Simulation summary

r2SCAN+U, at the ground state's structure predicts that SrSiF6 (strontium fluorosilicate) (space group R-3, no. 148) has an estimated depth of Eu²⁺'s 5d level below the conduction band of 0.85 eV.
r2SCAN+U, at the ground state's structure gives ordered Cs0.5K0.5SiH3 (space group R-3m, no. 166) an estimated depth of Eu²⁺'s 5d level below the conduction band of 1.21 eV.
r2SCAN+U, at the ground state's structure predicts that monticellite (calcium magnesium orthosilicate) has an estimated depth of Eu²⁺'s 5d level below the conduction band of 0.12 eV.